{"formula": "SrHgAs", "sg": "No. 187", "xc": "vdW-DF", "remark": "doubtful: the cell is unstable against strain in DFT", "elastic constant C11 [GPa]": 27.35, "elastic constant C12 [GPa]": 82.32, "elastic constant C13 [GPa]": 18.45, "elastic constant C33 [GPa]": 59.04, "elastic constant C44 [GPa]": 16.11}
{"formula": "InAl2NSb2", "sg": "No. 8", "xc": "PET-OMat-S (machine-learned potential)", "shear modulus (Hill average) [GPa]": 19.97, "Young's modulus (Hill average) [GPa]": 51.51, "Poisson's ratio (Hill average)": 0.289, "longitudinal speed of sound in a polycrystal [km/s]": 3.676, "transverse speed of sound in a polycrystal [km/s]": 2.002, "elastic Debye temperature [K]": 231.5}